Computed values

compound	system	functional	remark	transition-state energy referenced to the vapour-phase reactant [eV]
the reaction NH3* → NH2* + H* on Ru(10-15) precovered with 1.8 PhEt per nm²	1.69 nm² cell, PhEt: ethylbenzene	rev-vdW-DF2	this method missed its lab check on clean surfaces' barriers; any barrier to entering the layer is left out	0.10
H loss from adsorbed CH3CH(CH3)OH to give CH3CH(CH3)O* and H* on Mo(110) after preadsorption of 2.3 C5H5 per nm²	periodic surface cell of 1.75 square nanometres	RPBE//rev-vdW-DF2	any barrier to entering the layer is left out	0.79
reaction N2H4* → 2 NH2* on Ir(111) precovered with 2.5 Me-amd per nm²	1.61 nm² cell, Me-amd: N,N'-dimethylacetamidinate	RPBE//rev-vdW-DF2	any barrier to entering the layer is left out	0.28
(CH3)3CNH2* → CH3C(CH2)(CH3)NH2* + H* on Rh(111) already carrying 3.0 × 10¹⁴ CH2CHCH2/cm²	periodic surface cell of 1.01 square nanometres	rev-vdW-DF2	this method missed its lab check on clean surfaces' barriers; any barrier to entering the layer is left out	0.13